Calculated properties

Within PBEsol, wurtzite AlN with Be on 12.5% of the cation sites and Ge on 12.5% of the cation sites (stress-free, one quasi-random Al36Be6Ge6N48 cell, uniform polarization reversal through the layered hexagonal structure) (remark: the same calculation in r2SCAN+rVV10 missed its lab check; real films switch at far lower fields) is found to have an intrinsic coercive field from the path's steepest slope (forward) of 28.8 MV/cm and an intrinsic coercive field from the path's steepest slope (backward) of 28.9 MV/cm.